Simulation summary

cubic Sc2Rh6B(100) (Fm-3m)
functional: r²SCAN
surface energy: 2.4 J/m²

tetragonal BeSiB2P4(112) (I-4)
functional: r²SCAN
remark: may be polar
surface energy: 1.7 J/m²

orthorhombic NiBeSi(100) (Pnma), ISPIN = 1
functional: PBEsol
surface energy: 1.2 J/m²

monoclinic ordered ZrSe2.5S0.5(001) (Pm)
functional: r2SCAN+rVV10
surface energy: 0.2 J/m²

orthorhombic Re2RhB(041) (Cmcm)
functional: r²SCAN
surface energy: 2.8 J/m²

monoclinic TiNb2(100) (P21/m)
functional: r2SCAN+rVV10
surface energy: 2.5 J/m²

hexagonal BP(10-10) (P63mc)
functional: r2SCAN+rVV10
surface energy: 2.2 J/m²

monoclinic KVCl6(11-1) (C2/c)
functional: r2SCAN+rVV10
surface energy: 0.2 J/m²

monoclinic ordered K0.5Na0.5SbSe2(120) (P2/c)
functional: r2SCAN+rVV10
surface energy: 0.3 J/m²

tetragonal CuGa2AsSe2(001) (I-4m2)
functional: r²SCAN
remark: may be polar
surface energy: 1.1 J/m²

Sr6CaBi2F10 (I4/mmm), (109) surface
functional: r²SCAN
surface energy: 0.5 J/m²

Cs4Rb4Po (I4/m), (100) surface
functional: r²SCAN
surface energy: 0.1 J/m²

monoclinic Sc3TaO7(010) (C2/m)
functional: r²SCAN
surface energy: 1.0 J/m²

SbTeI (Pnma), (001) surface
functional: r2SCAN+D4
surface energy: 0.2 J/m²

tetragonal LaAcO2Te(001) (I4mm)
functional: r2SCAN+rVV10
surface energy: 0.9 J/m²

trigonal Au2Al3(01-12) (P-3m1)
functional: r2SCAN+rVV10
surface energy: 1.0 J/m²

OsBeGe (Fdd2), (113) surface
functional: r²SCAN
remark: may be polar
surface energy: 2.1 J/m²

Fe2CoNi (Fm-3m), (110) surface
functional: r²SCAN
surface energy: 2.1 J/m²

Sr2ScSbO6 (P21/c), (112) surface
functional: r²SCAN
surface energy: 1.4 J/m²

tetragonal ZnGaAl2(100) (P4/mmm)
functional: r2SCAN+rVV10
surface energy: 1.0 J/m²

tetragonal Hg2In4Sn3(110) (I4/mmm)
functional: r²SCAN
remark: perhaps lowered by a distortion
surface energy: 0.3 J/m²

rhombohedral ordered PbZr0.5Ti0.5O3(11-26) (R3m)
functional: r²SCAN
surface energy: 1.0 J/m²

orthorhombic RbSbTeO6(001) (Imma)
functional: r²SCAN
surface energy: 1.2 J/m²

tetragonal ordered Hf0.5Ti2.5Te(111) (P-4m2)
functional: r2SCAN+rVV10
surface energy: 1.5 J/m²

tetragonal NiCuAl4(201) (P4/mmm), ISPIN = 1
functional: r²SCAN
surface energy: 1.6 J/m²

FeSn2 (I4/mcm), (312) surface
functional: r²SCAN
surface energy: 0.9 J/m²

hexagonal KAl3SnP4(11-20) (P63mc)
functional: r2SCAN+rVV10
surface energy: 1.1 J/m²

Sn3TeS5 (P31m), (10-10) surface
functional: r2SCAN+rVV10
surface energy: 0.5 J/m²

monoclinic Au2SnS2(11-1) (P21/c)
functional: r²SCAN
surface energy: 0.2 J/m²

SbAsSe3 (P3m1), (11-20) surface
functional: r2SCAN+rVV10
surface energy: 0.4 J/m²

orthorhombic ordered Cs2NaYOF5(111) (Fmmm)
functional: r2SCAN+rVV10
surface energy: 0.4 J/m²

tetragonal V2C(110) (P42/mnm)
functional: r²SCAN
surface energy: 3.0 J/m²